{"compound": "lithium dimolybdate (Li2Mo2O7)", "space_group": "C2/c", "system": "(011) facet", "method": "r2SCAN+U+rVV10", "surface energy [J/m2]": 0.4}